Computed values

## ZnNiMgSi (P6₃mc)
phonons alone in r²SCAN, at 300 K results
mean free path of conduction electrons at 300 K with the r2SCAN meta-GGA: 11.7 nm